When TlOH·H₂O in Cmc2₁ is calculated with optB86b-vdW, the theoretical density is 5.74 g/cm³ and the energy above the convex hull of competing phases is -9 meV per atom.
We ran r²SCAN on Lu6FeBi2 in P-62m and found that its heat of formation is -0.43 eV/atom.
When CsGeBr₂Cl in P3m1 is calculated with HSE06, the calculated smallest direct gap is 1.88 eV.
When BiInPo₃ in R3m is calculated with r²SCAN+rVV10, the theoretical density is 9.00 g/cm³, the energy above the convex hull of competing phases is 29 meV per atom, the atomisation energy per atom is 2.69 eV/atom and the N(EF) is 0.07 per eV per atom.
When KLaO₄ in I4̄2d is calculated with r²SCAN, the net magnetization is 0.00 μB per atom.
When AlFeSr₄O₈ in P4/mmm is calculated with r²SCAN, the heat of formation is -2.74 eV/atom.
When WTaLiO₆ in P312 is calculated with r²SCAN, the net magnetization is 0.00 μB per atom.
When Gd₂SiS in I4₁/amd is calculated with r²SCAN, the net magnetization is 0.00 μB per atom.
When CsAlS2 in P4222 is calculated with PBE, the heat of formation is -1.30 eV/atom.
When MnCo2B in Pna21 is calculated with r²SCAN, the heat of formation is -0.15 eV/atom.
When OsZrB in Pnma (spin polarisation off) is calculated with r²SCAN, the theoretical density is 11.82 g/cm³, the atomisation energy per atom is 7.21 eV/atom and the N(EF) is 0.734 per eV per atom.
When La₂SeI₄ in C2/m is calculated with r²SCAN+rVV10, the net magnetization is 0.00 μB per atom.